{"compound": "Ru2VO7", "space_group": "Cc", "method": "r2SCAN+rVV10", "maximum local magnetic moment [μ_B]": 0.89, "magnetization [T]": 0.00, "energy of the lowest non-ferromagnetic order relative to the ferromagnetic state [meV per magnetic atom]": -86}